Computed values

| Formula | Symmetry | Theory | Remark | ΔH_mix relative to Mg₂Ge (Fm3̄m) and Mg₂Si (Fm3̄m) [meV per atom] |
|---|---|---|---|---|
| Mg4SiGe | P4/mmm | PBE0 | doubtful: it includes the strain energy of another functional's geometry | -0.005 |